First-principles data

Q: What does r2SCAN+rVV10 give for a substrate-free HfO2 film 8 cation layers thick, cut parallel to the (110) plane of the monoclinic P21/c crystal (2 H2O adsorbed on each surface per 38 Å² cell) (remark: not checked against measurements; sensitive to the arrangement of H)?
A: The abs(E_vac(top face) − E_vac(bottom face)) is 0.01 eV and the change in ionization potential relative to the bare film (from the bulk VBM, averaged over both surfaces) is -0.45 eV.

Q: What does r2SCAN on r2SCAN+rVV10 geometries give for a free-standing (001) film of 6 cation layers cut from monoclinic (P21/c) Hf0.5Zr0.5O2 (Hf and Zr in alternate planes, with 1 H2O taken up on each face per 27 Å² cell) (remark: not checked against measurements; sensitive to the arrangement of H)?
A: The abs(E_vac(top face) − E_vac(bottom face)) is 0.10 eV.